Simulation summary

With HSE, we obtain for GaAl4N5(100) (I-4) (7.0 Å film) a calculated minimum direct band gap of 1.721 eV.

Calculations on LaOH(110) (F-43m) (11.9 Å film) with HSE12s yield a calculated minimum direct band gap of 4.426 eV.

With GW (G0W0 from r2SCAN), we obtain for InGa4Sb5 (Imm2) a calculated minimum direct band gap of 0.808 eV.

Calculations on a 2D form of Sn3S3Se2Te (Cm) (1 layer) with HSE06+D3 yield a calculated minimum direct band gap of 0.772 eV.